First-principles data

r2SCAN gives a neutral C interstitial in AgCu6In in P-6m2 (24-atom cell) a largest displacement of a host atom of 0.322 Å. r2SCAN gives a neutral F interstitial defect (F_i) in Ti3WO8 in Pmm2 (24-atom cell) a largest displacement of a host atom of 0.579 Å.